First-principles data

Calculations on a Mg dopant on a Zn site in zinc-blende ZnSe (electrically neutral) with PBEsol yield a Mg–Se distance to the 4 nearest Se neighbors of 2.53 Å and a Mg–Se bond-stretching force constant (4 nearest Se neighbours) of 4.4 eV/Å².